{"formula": "a-SiO2 surface with an areal OH density of 4.1 × 10¹⁴ cm⁻²", "case": "reaction (O)2Zr(NMe2)2* + H2O → (O)2Zr(NMe2)(OH)* + HNMe2 (co-reactant's ligand exchange; following O-H* + Zr(NMe2)4 → O-Zr(NMe2)3* + HNMe2 and then O-H* + O-Zr(NMe2)3* → (O)2Zr(NMe2)2* + HNMe2; the grafted Zr is bonded to two O and one OH of the surface), 1.45 nm² cell", "xc": "r2SCAN+rVV10", "remark": "one patch of a glass that a learned potential made; so low a frequency is only rough", "lower bound on the transition state's imaginary frequency [cm-1]": 126}